Computed values

ZnZr₁₇O₁₈ in R3
functional: r²SCAN+SOC
DOS within ~0.4 eV of EF: 0.245 states/eV per atom

Co₂FeS₄ in I4₁/amd
functional: AM05
DOS within ~0.4 eV of EF: 0.742 states/eV per atom

Hf4ZnN2S in P-6m2, C substituting for N, 1 in 8
functional: DFT-HSE06
DOS within ~0.4 eV of EF: 0.234 states/eV per atom

Sn₂TaBa₃O₉ in P2/m, neutral oxygen vacancy (site 4 of 4), periodic cell with 30 atoms
functional: DFT-r2SCAN
DOS within ~0.4 eV of EF: 0.003 states/eV per atom

GaCu₂Y₃Mg₃ in P31m, neutral gallium-on-magnesium antisite, periodic cell with 27 atoms
functional: DFT-r2SCAN
DOS within ~0.4 eV of EF: 0.625 states/eV per atom

MoVS2Se2 in P-6m2, Bi substituting for Mo, 1 in 4
functional: DFT (LDA)
DOS within ~0.4 eV of EF: 0.700 states/eV per atom
spin polarisation near the Fermi level: -8.12 %
net spin magnetisation per cell: 1.996 μB
highest spin moment of any atom: 0.483 μB

ZnAg₄ in C2/m
functional: vdW-DF2
DOS within ~0.4 eV of EF: 0.262 states/eV per atom

Ag2ZnAsS4 in I-4, neutral Ag-on-As antisite, 32-atom cell
functional: v2-sregTM
DOS within ~0.4 eV of EF: 0.239 states/eV per atom

CaPdIn5 in P4/mmm
functional: rMS-RPBEl
DOS within ~0.4 eV of EF: 0.349 states/eV per atom

ScRhNiZn in F-43m, Pd substituting for Ni, 1 in 8
functional: rev-vdW-DF2
DOS within ~0.4 eV of EF: 0.473 states/eV per atom

Hf₄C₃O in Cmmm
functional: DFT-r2SCAN
DOS within ~0.4 eV of EF: 0.216 states/eV per atom

Pd₁₃Pt₃ in Amm2, neutral palladium vacancy (site 4 of 7), periodic cell with 32 atoms
functional: DFT-r2SCAN
DOS within ~0.4 eV of EF: 1.593 states/eV per atom